polar Pca2₁ phase of HfO2 with 6.25 cat.% Sc and H on 3.12% of anion sites, stress-free, one quasi-random Hf30Sc2O62H2 cell / GGA-PBEsol (remark: not checked against measurements) / ε∞ (mean): 5.15
P42/nmc tetragonal Hf0.25Zr0.75O2 containing 6.25% silicon on the metal sites, stress-free, one quasi-random Zr23Hf7Si2O64 cell / r2SCAN+rVV10 (remark: not checked against measurements; the tetragonal cell is distorted, and is tetragonal only on average) / ε∞ (mean): 4.90
t-phase Hf0.5Zr0.5O2 (P42/nmc) with 12.5% Eu (cation-site basis) and 3.12% compensating O vacancies (O-site basis), stress-free, one quasi-random Hf14Zr14Eu4O62 cell / r²SCAN (remark: not checked against measurements; the tetragonal cell is distorted, and is tetragonal only on average; nearer to cubic than to tetragonal) / ε∞ (mean): 4.81
cation-codoped polar orthorhombic Hf0.5Zr0.5O2 containing Ba (6.25% of cation sites) and Nb (12.5% of cation sites), stress-free, one quasi-random Hf13Zr13Nb4Ba2O64 cell / GGA-PBEsol (remark: not checked against measurements) / ε∞ (mean): 5.57
(Sc, W)-codoped t-HfO2 (P42/nmc) with dopants on 12.5% and 6.25% of cation sites, respectively, stress-free, one quasi-random Hf26Sc4W2O64 cell / r2SCAN+rVV10 (remark: not checked against measurements; the tetragonal cell is distorted, and is tetragonal only on average; the atoms moved further after the cell was relaxed, which leaves some stress) / ε∞ (mean): 4.84
cation-codoped polar orthorhombic Hf0.5Zr0.5O2 containing Sr (6.25% of cation sites) and Nb (12.5% of cation sites), stress-free, one quasi-random Hf13Zr13Nb4Sr2O64 cell / r2SCAN+rVV10 (remark: not checked against measurements) / ε∞ (mean): 5.02
Hf0.5Zr0.5O2:Y,P (6.25 and 6.25 cat%, respectively) in the monoclinic P21/c phase, stress-free, one quasi-random Hf14Zr14Y2P2O64 cell / r²SCAN (remark: not checked against measurements) / ε∞ (mean): 4.49
tetragonal (P42/nmc) Hf0.5Zr0.5O2 with Sr on 3.12% of the cation sites and Ta on 6.25% of the cation sites, stress-free, one quasi-random Zr15Hf14Ta2SrO64 cell / GGA-PBEsol (remark: not checked against measurements; the tetragonal cell is distorted, and is tetragonal only on average) / ε∞ (mean): 5.40
(Sr, W)-codoped t-HfO2 (P42/nmc) with dopants on 6.25% and 6.25% of cation sites, respectively, stress-free, one quasi-random Hf28Sr2W2O64 cell / r²SCAN (remark: not checked against measurements; the tetragonal cell is distorted, and is tetragonal only on average) / ε∞ (mean): 4.74
polar Pca2₁ Hf0.5Zr0.5O2 containing Tb on 6.25% of cation sites together with compensating O-site vacancies on 1.56% of O sites, stress-free, one quasi-random Hf15Zr15Tb2O63 cell / GGA-PBEsol (remark: not checked against measurements) / ε∞ (mean): 5.26
cation-codoped polar orthorhombic HfO2 containing Ba (6.25% of cation sites) and Nb (12.5% of cation sites), stress-free, one quasi-random Hf26Nb4Ba2O64 cell / HSE (remark: not checked against measurements) / ε∞ (mean): 4.59
t-phase Hf0.5Zr0.5O2 (P42/nmc) with 6.25% Ba (cation-site basis) and 3.12% compensating O vacancies (O-site basis), clamped to the polar phase's (001) plane at 0% biaxial strain, in its own lowest orientation, one quasi-random Hf15Zr15Ba2O62 cell / r²SCAN (remark: not checked against measurements; the tetragonal cell is distorted, and is tetragonal only on average) / ε∞ (mean): 4.79
tetragonal Hf0.5Zr0.5O2 in P42/nmc with La at 12.5% and Ti at 6.25% of the cation sites and O vacancies at 3.12% of the O sites for charge neutrality, stress-free, one quasi-random Hf13Zr13La4Ti2O62 cell / HSE (remark: not checked against measurements; the tetragonal cell is distorted, and is tetragonal only on average) / ε∞ (mean): 4.54
P42/nmc tetragonal HfO2 containing 12.5% cerium on the metal sites, clamped to the polar phase's (001) plane at -2% biaxial strain, in its own lowest orientation, one quasi-random Hf28Ce4O64 cell / LDA (remark: not checked against measurements; the tetragonal cell is distorted, and is tetragonal only on average; the cell is held, and may deform if free) / ε∞ (mean): 5.55
polar orthorhombic (Pca21) Hf0.5Zr0.5O2 with Sc on 9.38% of the cation sites and V on 9.38% of the cation sites, stress-free, one quasi-random Hf13Zr13Sc3V3O64 cell / r²SCAN (remark: not checked against measurements) / ε∞ (mean): 5.13
Hf0.5Zr0.5O2:Sc,W (12.5 and 6.25 cat%, respectively) in the monoclinic P21/c phase, stress-free, one quasi-random Hf13Zr13Sc4W2O64 cell / GGA-PBEsol (remark: not checked against measurements) / ε∞ (mean): 5.29